Within r²SCAN, one absorbed water molecule (undissociated or split into a hydroxyl pair) in an amorphous oxide with cation ratio In:Ga:Zn = 4:2:3 (remark: a learned potential made the glass; not checked against measurements, and a related check on crystals missed) is found to have a standard deviation over sites beside voids of the energy as two hydroxyls less that as the whole molecule of 0.26 eV.
Within DD-PBE0, one absorbed water molecule (undissociated or split into a hydroxyl pair) in an amorphous oxide with cation ratio In:Ga:Zn = 2:1:1 (remark: a learned potential made the glass; not checked against measurements, and a related check on crystals missed) is found to have a standard deviation over sites beside voids of the energy as two hydroxyls less that as the whole molecule of 0.31 eV.
one absorbed water molecule (undissociated or split into a hydroxyl pair) in an amorphous oxide with cation ratio In:Ga:Zn = 1:1:2 was studied in HSE06 (remark: a learned potential made the glass; not checked against measurements, and a related check on crystals missed), where its standard deviation over sites beside voids of the energy as two hydroxyls less that as the whole molecule equals 0.32 eV.
an interstitial water molecule (undissociated or as an OH pair) in a-InGaZnO4 was studied in DD-PBE0 (remark: a learned potential made the glass; not checked against measurements, and a related check on crystals missed), where its standard deviation over sites beside voids of the energy as two hydroxyls less that as the whole molecule equals 0.19 eV.
Within HSE06 (relaxed in HSE06), one absorbed water molecule (undissociated or split into a hydroxyl pair) in an amorphous oxide with cation ratio In:Ga:Zn = 2:1:3 (remark: a learned potential made the glass; not checked against measurements, and a related check on crystals missed) is found to have a standard deviation over sites beside voids of the energy as two hydroxyls less that as the whole molecule of 0.55 eV.
one absorbed water molecule (undissociated or split into a hydroxyl pair) in an amorphous oxide with cation ratio In:Ga:Zn = 10:1:1 was studied in HISS (remark: a learned potential made the glass; not checked against measurements, and a related check on crystals missed), where its standard deviation over sites beside voids of the energy as two hydroxyls less that as the whole molecule equals 0.46 eV.
one added water molecule (whole or as two hydroxyls) in amorphous In-Zn oxide (In:Zn = 1:3) was studied in HSE06 (relaxed in HSE06) (remark: a learned potential made the glass; not checked against measurements, and a related check on crystals missed; the sites that gave a value needn't be typical), where its standard deviation over sites beside voids of the energy as two hydroxyls less that as the whole molecule equals 0.23 eV.
Within r²SCAN, one added water molecule (whole or as two hydroxyls) in amorphous In-Zn oxide (In:Zn = 5:1) (remark: a learned potential made the glass; not checked against measurements, and a related check on crystals missed) is found to have a standard deviation over sites beside voids of the energy as two hydroxyls less that as the whole molecule of 0.41 eV.
one absorbed water molecule (undissociated or split into a hydroxyl pair) in an amorphous oxide with cation ratio In:Ga:Zn = 1:3:6 was studied in r²SCAN (remark: a learned potential made the glass; not checked against measurements, and a related check on crystals missed), where its standard deviation over sites beside voids of the energy as two hydroxyls less that as the whole molecule equals 0.36 eV.
one absorbed water molecule (undissociated or split into a hydroxyl pair) in an amorphous oxide with cation ratio In:Ga:Zn = 1:3:2 was studied in r²SCAN (remark: a learned potential made the glass; not checked against measurements, and a related check on crystals missed), where its standard deviation over sites beside voids of the energy as two hydroxyls less that as the whole molecule equals 0.41 eV.